At the r2SCAN level, hexagonal Zr₆Bi₂P (P-62m) shows a phonon energy below which half of the resistivity at 77 K lies of 13 meV.
At the r2SCAN level, tetradymite-type Hf2PTe2 (R-3m) shows a phonon energy below which half of the resistivity at 77 K lies of 10 meV.
At the PBEsol with spin–orbit coupling level, cubic La₃SnO (Pm-3m) shows a phonon energy below which half of the resistivity at 77 K lies of 10 meV.
According to r2SCAN, tetragonal LaRuRhGa₂ (I-4m2) has a phonon energy below which half of the resistivity at 77 K lies of 10 meV.
At the r2SCAN level, Zr5Sn3N (P63/mcm) shows a phonon energy below which half of the resistivity at 77 K lies of 12 meV.
At the r2SCAN level, orthorhombic Ti₄GaN₂ (Cmcm) shows a phonon energy below which half of the resistivity at 77 K lies of 20 meV.
At the r2SCAN level, monoclinic NiPdSi₂ (P2₁/m) shows a phonon energy below which half of the resistivity at 77 K lies of 15 meV.
According to r2SCAN, orthorhombic CaAuSn (Imm2) has a phonon energy below which half of the resistivity at 77 K lies of 7.5 meV.
At the r2SCAN level, tetragonal YIrSi₃ (I4mm) shows a phonon energy below which half of the resistivity at 77 K lies of 15 meV.
At the r2SCAN level, Sc5SiS4 (I4/m) shows a phonon energy below which half of the resistivity at 77 K lies of 21 meV.
According to r2SCAN, Ta₂AlC MAX phase has a phonon energy below which half of the resistivity at 77 K lies of 17 meV.
At the r2SCAN level, tetragonal Mg₂AgAu₄Zn (P4/mmm) shows a phonon energy below which half of the resistivity at 77 K lies of 6.6 meV.